Simulation summary

An ultrathin sheet of YBr3 (R-3) (3 layers) was studied in r2SCAN+D3(BJ), where its IP equals 7.79 eV.

Within DFT-r2SCAN, HfZr3GaSi (C2) is found to have a volume of 19.7 A^3/atom.

CaMgY2 (P4mm) was studied in DFT-r2SCAN, where its mean density of states in a window of roughly ±0.4 eV centred on EF equals 1.289 states/eV per atom.

Within SOGGA, a (110) slab of TaRu5Si4 (P4/mmm) (6.2 Å film) is found to have a work function Φ of 4.79 eV.

An ultrathin sheet of IrSnSe4 (C2/m) (4 layers) was studied in DFT (LDA), where its work function Φ equals 5.83 eV.

AgNbO3 (P2_1/c) was studied in DFT-r2SCAN, where its average nearest-neighbor distance around Ag (CN = 3) equals 2.412 Å.

A neutral Se vacancy (site 5 of 8) in TaTi2SnSe8 (P3m1) (36-atom cell) was studied in rev-vdW-DF2, where its mean density of states in a window of roughly ±0.4 eV centred on EF equals 0.375 states/eV per atom.

beta-NaBH4 (P4_2/nmc) was studied in sX-LDA, where its theoretical energy band gap equals 6.97 eV.

A chlorine atom occupying a selenium lattice site (next to 6 Pb) in Pb4SnS3Se2 (Cm) (1 in 6) was studied in DFT-r2SCAN, where its a equals 14.06 Å, its b equals 4.263 Å, its unit cell dimension c equals 10.57 Å, its average bond length at the dopant site (6 nearest neighbors) equals 3.164 Å and its lattice volume change on a per-atom basis equals 0.074 %.

A neutral Ti-on-Hf antisite (next to 2 C and 4 N) in TiHfCN (Pmm2) (32-atom cell) was studied in optB88-vdW, where its mean density of states in a window of roughly ±0.4 eV centred on EF equals 0.303 states/eV per atom.

The neutral indium vacancy (next to 1 In and 3 Se) in ordered In0.5Ga0.5S0.25Se0.75 (P3m1) (32-atom cell) was studied in r2SCAN+D3(BJ), where its mean radial displacement of the defect's first coordination shell (positive outward) equals 0.170 Å and its maximum displacement of a host atom from its unrelaxed position equals 1.446 Å.

Within DFT-PBEsol, the neutral manganese vacancy in a sheet of MnSbTe (36-atom cell, from the pure elements) is found to have a ΔEf of 0.24 eV.